Calculations on an O atom (bonded to 2 Ga and 1 Zn at 1.80 to 2.10 Å) (the higher in coupling of 2 such) in non-crystalline Ga-Zn oxide of metal composition Ga:Zn = 2:1 (defect-free, quenched sample 7) with HSE06 on r2SCAN geometries (remark: such values missed their lab check; a learned potential made the glass) yield a C_Q (e²qQ/h) of ¹⁷O of 5.18 MHz.

With HSE06 on r2SCAN geometries, we obtain for an O atom (bonded to 3 Ga; 2.59 Å from the defect) at interstitial H (charge -1; as H on metal; nearest metals Ga at 1.7 Å, Zn at 1.7 Å, Ga at 3.0 Å, Ga at 3.1 Å and Ga at 3.2 Å) in non-crystalline Ga-Zn oxide of metal composition Ga:Zn = 5:1 (remark: such values missed their lab check; a learned potential made the glass; usually not the lowest form at this charge; includes a lasting rearrangement of the glass) a C_Q (e²qQ/h) of ¹⁷O of -3.10 MHz.

With r2SCAN meta-GGA, we obtain for an O atom (bonded to 2 In and 1 Ga; 3.36 Å from the defect) at an O vacancy holding two H (charge +2; as one H on metal and a hydroxyl; the missing O was bonded to 3 Ga; nearest metals Ga at 1.9 Å, Ga at 2.0 Å, Ga at 2.4 Å, In at 3.3 Å and Ga at 3.3 Å) in amorphous In-Ga oxide (In:Ga = 1:1) (remark: such values missed their lab check; a learned potential made the glass) a C_Q (e²qQ/h) of ¹⁷O of 5.59 MHz and a quadrupolar asymmetry of 0.72.

With r2SCAN meta-GGA, we obtain for an O atom (bonded to 2 In and 1 Ga; to 2 In and 2 Ga without the defect; 3.05 Å from the defect) at an O vacancy (charge 0; the missing O was bonded to 1 In, 2 Ga and 1 Zn; nearest metals Ga at 1.8 Å, In at 1.8 Å, Zn at 2.5 Å, Ga at 2.5 Å and Ga at 3.5 Å) in amorphous In-Ga-Zn oxide (In:Ga:Zn = 3:2:1) (remark: such values missed their lab check; a learned potential made the glass) a C_Q (e²qQ/h) of ¹⁷O of 1.54 MHz and a quadrupolar asymmetry of 0.40.

Calculations on an O atom (bonded to 1 In and 2 Zn; to 1 In and 3 Zn without the defect; 3.06 Å from the defect) at an O vacancy holding one H (charge -1; as H on metal; the missing O was bonded to 4 Zn; nearest metals Zn at 1.7 Å, Zn at 1.7 Å, Zn at 1.9 Å, Zn at 2.3 Å and Zn at 3.2 Å) in amorphous In-Zn oxide (In:Zn = 1:2) with r2SCAN meta-GGA (remark: such values missed their lab check; a learned potential made the glass; it may ionize in a larger cell; metals trap two of the electrons, and in HSE06 such forms are almost never as stable as charge +1) yield a C_Q (e²qQ/h) of ¹⁷O of 3.90 MHz and a quadrupolar asymmetry of 0.49.

With r2SCAN meta-GGA, we obtain for an O atom (bonded to 2 In and 1 Ga; to 2 In, 1 Ga and 1 Zn without the defect; 3.17 Å from the defect) at an O vacancy with one H 4.1 Å away (charge +1; as H on metal; the missing O was bonded to 2 Ga and 1 Zn; the metals nearest to the vacant site are Zn at 2.0 Å, Ga at 2.5 Å, Ga at 3.3 Å, In at 3.6 Å and In at 3.7 Å) in low-density non-crystalline InGaZnO<sub>4</sub> (mass density 4.75 g/cm³) (remark: such values missed their lab check; a learned potential made the glass; includes a lasting rearrangement of the glass) a C_Q (e²qQ/h) of ¹⁷O of 4.30 MHz and a quadrupolar asymmetry of 0.29.

With HSE06 on r2SCAN geometries, we obtain for an O atom (bonded to 3 In and 1 Zn; 2.92 Å from the defect) at interstitial H (charge +1; as a hydroxyl; nearest metals Zn at 2.3 Å, Zn at 2.5 Å, In at 2.8 Å, In at 2.8 Å and In at 3.0 Å) in non-crystalline In-Zn oxide of metal composition In:Zn = 1:3 (remark: such values missed their lab check; a learned potential made the glass; includes a lasting rearrangement of the glass) a C_Q (e²qQ/h) of ¹⁷O of -3.37 MHz.

Calculations on an O atom (bonded to 2 In and 2 Zn; 3.91 Å from the defect) at interstitial H (charge +1; as a hydroxyl; nearest metals Zn at 2.4 Å, In at 2.5 Å, Zn at 2.7 Å, In at 2.8 Å and Ga at 2.8 Å) in a-InGaZnO (In:Ga:Zn = 3:1:2) with HSE06 on r2SCAN geometries (remark: such values missed their lab check; a learned potential made the glass) yield a C_Q (e²qQ/h) of ¹⁷O of 1.53 MHz.

With HSE06 on r2SCAN geometries, we obtain for an O atom (bonded to 2 Ga and 2 Zn; 3.02 Å from the defect) at an O vacancy holding two H (charge 0; as two H on metals; the missing O was bonded to 2 Ga and 1 Zn; nearest metals Ga at 1.8 Å, Ga at 1.9 Å, Zn at 2.4 Å, Zn at 2.6 Å and Ga at 3.4 Å) in non-crystalline Ga-Zn oxide of metal composition Ga:Zn = 1:1 (remark: such values missed their lab check; a learned potential made the glass; includes a lasting rearrangement of the glass) a C_Q (e²qQ/h) of ¹⁷O of -1.91 MHz.

Calculations on an O atom (bonded to 1 In, 2 Ga and 1 Zn; 3.37 Å from the defect) at an O vacancy (charge +2; the missing O was bonded to 3 In and 1 Ga; nearest metals In at 2.4 Å, In at 2.5 Å, In at 2.5 Å, Ga at 2.5 Å and Ga at 3.2 Å) in a-InGaZnO (In:Ga:Zn = 1:4:1) with HSE06 on r2SCAN geometries (remark: such values missed their lab check; a learned potential made the glass; includes a lasting rearrangement of the glass) yield a C_Q (e²qQ/h) of ¹⁷O of 4.46 MHz.

Calculations on an O atom (bonded to 4 In at 2.10 to 2.43 Å) in amorphous In-Zn oxide (In:Zn = 5:1) (defect-free, quenched sample 3) with HSE06 on r2SCAN geometries (remark: such values missed their lab check; a learned potential made the glass) yield a C_Q (e²qQ/h) of ¹⁷O of 5.05 MHz.

With HSE06 on r2SCAN geometries, we obtain for an O atom (bonded to 1 In, 1 Ga and 2 Zn; 2.86 Å from the defect) at an O vacancy holding one H (charge -1; as H on metal; the missing O was bonded to 1 In, 1 Ga and 1 Zn; nearest metals Zn at 1.7 Å, Ga at 1.7 Å, In at 2.3 Å, In at 2.8 Å and Zn at 3.2 Å) in a-InGaZnO (In:Ga:Zn = 2:1:3) (remark: such values missed their lab check; a learned potential made the glass; it may ionize in a larger cell; metals trap two of the electrons, and in HSE06 such forms are almost never as stable as charge +1; the sign means little, as η is near 1) a C_Q (e²qQ/h) of ¹⁷O of 1.67 MHz.

Calculations on an O atom (bonded to 1 In and 2 Ga; 3.65 Å from the defect) at an O vacancy holding two H (charge +2; as one H on metal and a hydroxyl; the missing O was bonded to 1 In and 2 Ga; nearest metals Ga at 1.8 Å, In at 2.2 Å, Ga at 2.5 Å, Ga at 3.4 Å and Ga at 3.8 Å) in a-InGaZnO (In:Ga:Zn = 2:3:1) with HSE06 on r2SCAN geometries (remark: such values missed their lab check; a learned potential made the glass) yield a C_Q (e²qQ/h) of ¹⁷O of 4.21 MHz.

With LAK on r2SCAN geometries, we obtain for an O atom (bonded to 2 In and 2 Ga; 3.36 Å from the defect) at an O vacancy holding one H (charge +1; as H on metal; the missing O was bonded to 1 In and 2 Ga; nearest metals In at 1.6 Å, Ga at 1.9 Å, Ga at 3.2 Å, In at 3.2 Å and Ga at 3.3 Å) in non-crystalline In-Ga oxide of metal composition In:Ga = 2:1 (remark: such values missed their lab check; a learned potential made the glass; includes a lasting rearrangement of the glass) a C_Q (e²qQ/h) of ¹⁷O of 1.70 MHz.

With r2SCAN meta-GGA, we obtain for an O atom (bonded to 2 Ga and 1 Zn at 1.89 to 2.03 Å) in a-InGaZnO (In:Ga:Zn = 5:1:3) (defect-free, quenched sample 5) (remark: such values missed their lab check; a learned potential made the glass) a C_Q (e²qQ/h) of ¹⁷O of 3.38 MHz and a quadrupolar asymmetry of 0.55.

Calculations on an O atom (bonded to 1 In and 3 Zn; 2.73 Å from the defect) at interstitial H (charge -1; as H on metal; nearest metals Zn at 1.7 Å, In at 1.9 Å, Zn at 2.2 Å, Zn at 3.3 Å and Zn at 3.3 Å) in amorphous In-Ga-Zn oxide (In:Ga:Zn = 5:1:6) with HSE06 on r2SCAN geometries (remark: such values missed their lab check; a learned potential made the glass; usually not the lowest form at this charge) yield a C_Q (e²qQ/h) of ¹⁷O of -2.21 MHz.